DFT results

crystal  case  method  remark  offset of the solid's Fermi-referenced Zr 3d binding energy from the vacuum-referenced Zr 3d ionization energy of gaseous ZrF₄ [eV]
amorphous ZrO₂ layer between (001)-oriented TiN electrodes with an additional 5.2 oxygen atoms per square nanometre  Zr atom (bonded to 6 O at 1.91 to 2.21 Å; 3.2 Å into the amorphous ZrO2 from the electrode's outer plane) in a stack  r2SCAN ΔSCF  atoms' shifts narrowly missed their lab check; one small model of the interface; the oxide's binding energies are probably too high  -9.62